YPd2B2C in I4/mmm, #139 by DFT (r2SCAN) => calculated density 7.33 g/cm³, atomization energy per atom 5.94 eV/atom, N(E_F) 0.47 per eV per atom
Rh3SeI7 in P3m1 by r2SCAN+rVV10 => calculated density 6.50 g/cm³, energy relative to competing phases 36 meV per atom, atomization energy per atom 3.10 eV/atom
BaCa2F6 (barium calcium fluoride) in C2/c, #15 by DFT (r2SCAN) => calculated density 3.96 g/cm³, energy relative to competing phases 52 meV per atom, atomization energy per atom 5.45 eV/atom
CaNiO3 (calcium nickel oxide) in Pnma, #62 by DFT (r2SCAN) => calculated density 4.85 g/cm³, atomization energy per atom 4.88 eV/atom
Co-Cu-Ga compound CoCuGa3 in P4mm, #99 by DFT (r2SCAN) => calculated density 7.94 g/cm³, atomization energy per atom 3.53 eV/atom, N(E_F) 0.30 per eV per atom
Sr2SeS in R-3m, #166 by DFT (r2SCAN) => calculated density 4.07 g/cm³, energy relative to competing phases 6 meV per atom, atomization energy per atom 4.68 eV/atom
Ag2BeCl4 (silver beryllium chloride) in I-42m, #121 by r2SCAN+rVV10 => calculated density 3.55 g/cm³, energy relative to competing phases 51 meV per atom, atomization energy per atom 3.28 eV/atom
NpTiO5 in P2221 by r2SCAN+rVV10 => calculated density 6.63 g/cm³, atomization energy per atom 6.42 eV/atom
CsCr2Cl3F3 in P-1, #2 by r2SCAN+U+rVV10 => calculated density 3.47 g/cm³, N(E_F) 0.05 per eV per atom
β-SrNH by DFT (r2SCAN) => calculated density 4.05 g/cm³, energy relative to competing phases 26 meV per atom, atomization energy per atom 3.77 eV/atom
CoMn2O4 (cobalt manganese oxide) in I41/amd, #141 by r2SCAN+U+rVV10 => calculated density 5.12 g/cm³, energy relative to competing phases -26 meV per atom
Ca-La-Pb compound Ca2LaPb in P4/mmm, #123 by DFT (r2SCAN) => calculated density 5.31 g/cm³, atomization energy per atom 3.15 eV/atom, N(E_F) 0.84 per eV per atom
WIr5P (tungsten iridium phosphide) in P4/mmm, #123 by DFT (r2SCAN) => calculated density 19.32 g/cm³, energy relative to competing phases 10 meV per atom, atomization energy per atom 7.11 eV/atom, N(E_F) 0.50 per eV per atom
NbO2 in Pbca by DFT (r2SCAN) => calculated density 5.93 g/cm³, atomization energy per atom 6.81 eV/atom, N(E_F) 0.044 per eV per atom [measured: NbO2 (I41/a): density 5.9 g/cm³ (X-ray); NbO2 (tetragonal, I41/a): cohesive energy 6.9272 eV per atom (0 K)]
EuOs2B2 in Fddd by DFT (r2SCAN) => calculated density 12.28 g/cm³, energy relative to competing phases 7 meV per atom, atomization energy per atom 6.53 eV/atom, N(E_F) 0.82 per eV per atom
CaBeVN3 in P21 by DFT (r2SCAN) => calculated density 3.49 g/cm³, energy relative to competing phases 20 meV per atom, atomization energy per atom 5.41 eV/atom